Computed values

HSE06 gives substitutional O on the N site next to substitutional Zr on the Al site in AlN (charge -1, spin 1/2, about Cs symmetry, nucleus: Al with 4 N at 1.88 to 1.90 Å, 5.32 Å from the atom with the most spin, mean of 2 alike) a quadrupole coupling constant CQ(²⁷Al) of 1.62 MHz, an EFG asymmetry (Vxx − Vyy)/Vzz of 0.49, an atomic spin population (Voronoi partitioning) of 0.004 electrons, a spin-up minus spin-down s occupation in the atom's PAW sphere of 0.002 electrons and a net p-electron spin within the atom's projector augmented-wave sphere of 0.002 electrons.
DD-PBE0 on HSE06 geometries predicts that substitutional Cl on the O site next to substitutional Zr on the Al site in α-Al₂O₃ (charge 0, spin 1, about C1 symmetry, nucleus: Al with 6 O at 1.82 to 2.00 Å, 3.72 Å from the atom with the most spin) (remark: the ground state is unsure) has a quadrupole coupling constant CQ(²⁷Al) of -3.95 MHz and an atomic spin population (Voronoi partitioning) of 0.004 electrons.